Calculated properties

Within r²SCAN, PtSi3 (I4mm) is found to have a volume per atom of 19.4 Å^3/atom.

Cu5FeIn6O13 (P-6m2) was studied in r²SCAN+U, where its volume per atom equals 13.3 Å^3/atom.

La4Zn5P (P2_1/m) was studied in r²SCAN, where its volume per atom equals 24.6 Å^3/atom.

dichromium pentoxide (Cr2O5) (C2/m) was studied in r²SCAN+U, where its volume per atom equals 15.0 Å^3/atom.